Computed values

Q: What does transition-state theory on optB88-vdW//r2SCAN+rVV10 give for the reaction HexSH → C6H13S* + H* (by C-H scission; HexSH = hexanethiol) on clean Ru(0001) surface (1.01 nm² surface unit cell, gas-phase pressure of 10 Pa) (remark: r2SCAN+rVV10 missed its lab check on sticking probabilities; a lower path may exist; assumes that the H is carried off; with estimated vibrations)?
A: The log10 of the net turnover frequency in s⁻¹ at 150 °C, neglecting competing reactions is 3.8, the log10 of the net turnover frequency in s⁻¹ at 250 °C, neglecting competing reactions is 4.3, the log10 of the net turnover frequency in s⁻¹ at 350 °C, neglecting competing reactions is 4.3 and the log10 of the net turnover frequency in s⁻¹ at 450 °C, neglecting competing reactions is 4.3.

Task: estimate the r2SCAN+rVV10 result for Nb on free-standing 1L h-BN with an H-passivated single-ring hexavacancy, one H on each of its 6 edge atoms (in the ground-state configuration).
Answer: vertical distance from the sheet midplane 0.53 Å, Bader charge on the Nb atom 0.76 e, m_Hirshfeld(Nb) 2.50 μ_B, net spin moment 3 μ_B, d_min(Nb–H) 1.86 Å and d_min(Nb–B) 2.28 Å

Task: estimate the harmonic transition-state theory on r2SCAN+rVV10//rev-vdW-DF2 result for the elementary step Co(NO)* → Co* + NO* on the Si-terminated CoSi2(111) slab (remark: the same calculation in rev-vdW-DF2 missed its lab check on barriers; an earlier saddle may be higher).
Answer: 200 °C forward rate constant, log10(k/s⁻¹) -2.1, 300 °C forward rate constant, log10(k/s⁻¹) 0.4, 400 °C forward rate constant, log10(k/s⁻¹) 2.1 and log₁₀(k_−1/s⁻¹), reverse step, per site with θ = 1 for each reacting adsorbate, T = 300 °C 9.0

Q: What does r2SCAN ΔSCF on r2SCAN+rVV10 geometries give for a C atom (in C2F3O2; bonded to 3 F and C) of reacted CF3COOH (split into C2F3O2 (on Si) and H (on O)) on dehydrated a-SiO2 surface carrying free OH groups (1.4 per nm²) alongside strained, exposed Si atoms (adsorbate coverage of 0.69 per nm²) (remark: not checked against measurements; one small patch, and a learned potential made the glass; the surface is metastable, as it has a lower form; other products may be lower)?
A: The C 1s BE shift (reference: C attached to C and 3 F in CF3COOH vapor) is -0.52 eV, the initial-state C 1s binding energy shift with respect to C bound to 3 F and another C in gaseous CF3COOH is 0.15 eV and the final-state contribution to the C 1s core-level shift relative to C bonded to 3 F and C in gas-phase CF3COOH is -0.67 eV.